Simulation summary

r2SCAN on HSE06 geometries gives the Ca_Ga–S_N pair in alpha-GaN (charge +1, spin 1/2, about Cs symmetry, nucleus: Ca with 4 N at 2.18 to 2.53 Å and 1 S at 2.53 Å, part of the defect, 2.22 Å from the atom with the most spin) (remark: the isotropic part lacks core polarization) an a_iso for calcium-43 of -2.74 MHz and an anisotropic ⁴³Ca hyperfine constant b (A∥ = a + 2b) of -7.60 MHz.
PBEsol on HSE06 geometries predicts that Ca on Hf's site next to F on O's site in monoclinic HfO2 in P21/c (charge 0, spin 1/2, on the O site with 3 Hf at a mean 2.08 Å, about C1 symmetry, nucleus: Ca with 1 F at 2.23 Å and 6 O at 2.25 to 2.38 Å, part of the defect, 2.35 Å from the atom with the most spin) (remark: this charge is never the stable one; the isotropic part lacks core polarization) has an a_iso for calcium-43 of -8.06 MHz and an anisotropic ⁴³Ca hyperfine constant b (A∥ = a + 2b) of -2.59 MHz.